When Sr<sub>2</sub>IrZn<sub>3</sub>Ga<sub>4</sub> in P-4m2, no. 115 is calculated with r2SCAN, the width of hyperbolic range is 0.00 eV and the mean interband ε2 from 800 to 2500 nm is 38.

We ran r2SCAN on CaY<sub>3</sub>Ir in P2<sub>1</sub>/m, no. 11 and found that its states at the Fermi level per eV per atom of its element (Ca 3d) is 0.67, its states at the Fermi level per eV per atom of its element (Y 4d) is 0.89 and its states at the Fermi level per eV per atom of its element (Ir 5d) is 0.18.

We ran r²SCAN+rVV10 on Ga(NH<sub>3</sub>)F<sub>3</sub> in Aem2, no. 39 and found that its density is 3.40 g/cm³.

We ran r2SCAN on LiRu<sub>2</sub>Ga<sub>3</sub> in Cmmm, no. 65 and found that its formation energy is -0.39 eV/atom.